Simulation summary

A surface Si atom (bonded to 3 Co and Si, and to O of the adsorbate; 0.6 Å above the adsorbate-free surface's top heavy atom) beside intact adsorbed RuO4 on CoSi$_{2}$(111) without adsorbates, its outer trilayer consisting of one Co plane between two Si planes (θ = 0.91 nm⁻²) was studied in r2SCAN on r2SCAN+rVV10 geometries (remark: partly dissociated, with a bond stretched by over 18%; may be in another magnetic state; at best metastable, as a reacted form is lower; a bond of the surface opens), where its Bader charge of Si (ground state) equals 1.20 e and its Bader charge of Si (with the core hole, counting its charge) equals 0.60 e. A surface Si atom (bonded to 2 Ge, and to 2 O of the adsorbate; 1.2 Å below the adsorbate-free surface's top heavy atom) beside reacted O2 (split into O (on Si) and O (on Ge and Si)) on bare Si$_{0.5}$Ge$_{0.5}$(100) slab with surface dimers buckled in a p(2 × 2) pattern (θ = 0.82 nm⁻²) was studied in r2SCAN on r2SCAN+rVV10 geometries (remark: one random arrangement of the alloy; other products may be lower), where its Bader charge of Si (ground state) equals 1.58 e and its Bader charge of Si (with the core hole, counting its charge) equals 1.16 e.